Calculated properties

When unstrained LaF3 (P-3c1) is measured, the band gap is 10.0 eV (approximate). We ran HSE06+D3(BJ)-ATM on orthorhombic LaF3 in Pnma, orthorhombic (-0.5% uniaxial strain along [100]) and found that its calculated direct gap Eg,dir is 9.677 eV.
We ran DFT (r2SCAN) on trigonal GaIn2P3 in P3m1, trigonal (-1% biaxial strain in the (0001) plane) and found that its calculated direct gap Eg,dir is 0.869 eV.
We ran HSE06@PBE on trigonal ZnMgSSe in P3m1, trigonal and found that its calculated direct gap Eg,dir is 2.873 eV.
Experimentally, SnZnO3 (R3c) has a band gap of 3.4 eV. When LiNbO3-type SnZnO3 in R3c, rhombohedral is calculated with DFT (r2SCAN), the calculated direct gap Eg,dir is 1.966 eV.